Calculated properties

GGA-PBEsol predicts that Li4CrFe3O8 (P2/m) has an electronic DOS in a window of about ±0.4 eV centered on the Fermi energy of 0.513 states/eV per atom, a spin polarization around the Fermi energy of -64.23 % and a max. atomic spin moment ms of 2.573 μ_B. TPSS predicts that CoB (Pnma) has an electronic DOS in a window of about ±0.2 eV centered on the Fermi energy of 0.211 states/eV per atom. optPBE-vdW gives BaSr2O3 (C2/m) (remark: doubtful: it includes the strain energy of another functional's geometry) a formation energy from the elements of -2.92 eV atom⁻¹. PET-OMat-S (machine-learned potential) gives AuCuBrI (P3m1) a lowest optical-branch frequency at the BZ center (negative for an imaginary mode) of -28.59 cm⁻¹. GGA-PBEsol predicts that Ta7Pd6 (R-3m) (on the lattice of Ta7Ni6) has an elastic tensor component C33 of 651.9 GPa, an elastic tensor component C44 of 108.0 GPa, a Voigt-Reuss-Hill Poisson ratio ν_VRH of 0.337, a longitudinal sound velocity vl (polycrystalline) of 6.040 km/s, a shear sound speed (polycrystalline) of 2.995 km/s and a θD^el of 414.7 K. rVV10 gives C7H7BrN2O (P-1) a shear modulus (VRH average) of 5.36 GPa, a Young's modulus (Voigt–Reuss–Hill average) of 14.35 GPa and a Voigt-Reuss-Hill Poisson ratio ν_VRH of 0.340. HSE12 predicts that VW7 (P4/mmm) has an atomic volume of 15.4 Å³ per atom. HSE06 predicts that YBi2Cu3O6 (C2/m) has a calculated smallest direct gap of 2.837 eV. SOGGA11 predicts that MgZrSe2 (P6_3/mmc) (remark: without LO-TO splitting) has a highest Γ-point phonon frequency of 352 cm⁻¹. WC predicts that SnSi3C2Ge2 (Cm) (at 3 GPa) has an atomic volume of 15.8 Å³ per atom. EAM (force field) predicts that Ti4MoCu3 (P4/mmm) (-0.8% uniaxial strain along [100]) has an atomic volume of 15.2 Å³ per atom. vdW-DF-cx predicts that CsMgIrCl6 (P312) has a bulk modulus B of 23 GPa.